Computed values

bare Cu(111), O atom (bonded to S, and to Cu of the surface) of intact adsorbed SO2, coverage 1.14 per nm² / PBEsol ΔSCF on r2SCAN+rVV10 geometries (remark: not checked against measurements) / O 1s XPS chemical shift referenced to O bonded to S in the free SO2 molecule after addition of the adsorbate-free surface's work function -4.65 eV
non-crystalline TiO2 with 4.1 surface OH groups per square nanometer, tetrakis(tert-butoxo)hafnium adsorbed, cell footprint 1.46 nm² / transition-state theory on r2SCAN+rVV10 (remark: not checked against measurements; crowded by its periodic images; one patch of a glass that a learned potential made) / Arrhenius E_des for intact molecular desorption at 250 °C 2.35 eV / log10(ν_des / s⁻¹) for desorption of the intact molecule at 250 °C 21.9 / base-10 logarithm of the rate constant for desorption of the intact molecule in s⁻¹ at 150 °C -6.1 / base-10 logarithm of the rate constant for desorption of the intact molecule in s⁻¹ at 250 °C -0.7 / base-10 logarithm of the rate constant for desorption of the intact molecule in s⁻¹ at 350 °C 2.9 / base-10 logarithm of the rate constant for desorption of the intact molecule in s⁻¹ at 450 °C 5.5
amorphous In-Ga-Zn oxide (In:Ga:Zn = 2:1:1), O atom (bonded to 2 In and 2 Zn at 1.89 to 2.29 Å), defect-free, quenched sample 5 / HSE06 on r2SCAN geometries (remark: such values missed their lab check; a learned potential made the glass) / electric quadrupole coupling constant C_Q of the O-17 nucleus 2.72 MHz
an adlayer of atomic C on Si-terminated Mo5Si3(110), 1.01 nm² cell / optB88-vdW//rev-vdW-DF2 (remark: not checked against measurements) / mean formation energy per adsorbate at 1.0 per nm², against CH4(g) and H2(g) 2.11 eV
amorphous InGaZnO4, Ga atom (bonded to 4 O; 3.93 Å from the defect) at an O vacancy (charge +2; the missing O was bonded to 2 In and 1 Ga; nearest metals In at 2.3 Å, In at 2.5 Å, Ga at 3.0 Å, In at 3.2 Å and Ga at 3.4 Å) / r2SCAN (remark: not checked against measurements; a learned potential made the glass; without the cell's charged background, about 0.2 eV higher per unit of positive charge; with the core hole its sign may differ) / Ga 1s binding energy shift in the initial-state approximation, relative to the Ga mean in the pristine film 0.04 eV / initial-state Ga 1s core-level binding energy shift relative to the same atom in the defect-free structure 0.18 eV
SiH2OH(ads) → SiH2(ads) + OH(ads) on Mo(111) / r2SCAN+rVV10//rev-vdW-DF2 (remark: not checked against measurements) / reaction energy at infinite separation of the adsorbed species -0.13 eV
amorphous oxide with a metal composition of In:Ga:Zn = 1:4:1, Ga atom (bonded to 4 O; 3.07 Å from the defect) at an O vacancy (charge +2; the missing O was bonded to 1 In and 2 Ga; nearest metals Ga at 2.6 Å, In at 2.7 Å, Ga at 3.1 Å, Ga at 3.3 Å and Zn at 3.4 Å) / r2SCAN (remark: not checked against measurements; a learned potential made the glass; includes a lasting rearrangement of the glass; without the cell's charged background, about 0.2 eV higher per unit of positive charge; with the core hole its sign may differ) / Ga 1s binding energy shift in the initial-state approximation, relative to the Ga mean in the pristine film -0.04 eV / initial-state Ga 1s core-level binding energy shift relative to the same atom in the defect-free structure -0.04 eV
wurtzite GaN containing 25 at.% lanthanum relative to total cations, 0 GPa, Ga36La12N48 quasirandom supercell, single configuration / LDA (remark: not checked against measurements) / open-circuit longitudinal sound velocity along the c axis 6.26 km/s
α-AlF3(01-12) with one extra AlF3 formula unit, ligand transfer F* + SiCl(CH3)3 → Cl* + SiF(CH3)3, which hands Cl to the added Al atom (originally bonded to 5 F), simulation cell with a 1.92 nm² cross-section parallel to the surface / HSE06-D3(BJ)//r2SCAN+rVV10 (remark: r2SCAN+rVV10 missed its lab check on barriers; the barrier may be largely the molecule's release from another site) / intrinsic barrier from the adsorbed state 1.84 eV / transition-state energy relative to the separated reactants 0.76 eV / reverse activation barrier relative to the adsorbed products 1.44 eV / overall energy barrier, desorption included (largest energy rise from any state to any later state) 1.84 eV
ScFeB4 (Pbam), r2SCAN-optimized geometry with lattice parameters c < a < b / r2SCAN + Boltzmann transport with a constant mean free path (remark: this method missed its lab check; a component's sign depends on the scattering that is assumed) / initial slope dρ_H/dB of the ordinary Hall resistivity for B ∥ a at 295 K (negative if electron-like) -3.21 ×10⁻¹⁰ m³/C / ordinary Hall coefficient for B ∥ b and ωcτ ≪ 1 at 295 K (RH < 0 for electrons) -0.519 ×10⁻¹⁰ m³/C / RH (ordinary, B → 0, B ∥ c, T = 295 K, negative if electron-like) -5.77 ×10⁻¹⁰ m³/C / ordinary RH at 295 K (low-field limit, directional average, negative if electron-like) -3.17 ×10⁻¹⁰ m³/C
solid Al2(tmeda)(Me)6, crystalline molecular solid, P21/c symmetry, primitive-cell Z = 2 / PBE0-D4//rev-vdW-DF2 (remark: the same calculation in rev-vdW-DF2 missed its lab check on differences between like compounds; melting and decomposition are ignored; this method overstates metal-organics' vapor pressures, on average over tenfold; a very soft mode may overstate the entropy and pressure) / decimal logarithm of the saturated vapour pressure in Pa at 25 °C -1.6 / decimal logarithm of the saturated vapour pressure in Pa at 100 °C 2.5 / decimal logarithm of the saturated vapour pressure in Pa at 150 °C 4.3 / decimal logarithm of the saturated vapour pressure in Pa at 200 °C 5.8 / temperature for a sublimation pressure of 1 Torr 366 K
NiAl(110), terrace coverage 1.1 Br/nm², etch step *AlBr + *Br → AlBr2(g) (the Al is an adatom, and takes Br from the terrace), simulation cell with a 0.92 nm² cross-section parallel to the surface / RPBE//r2SCAN+rVV10 (remark: not checked against measurements; a higher saddle may lie on the way) / E_act 0.06 eV / reverse activation barrier relative to the adsorbed products 0.39 eV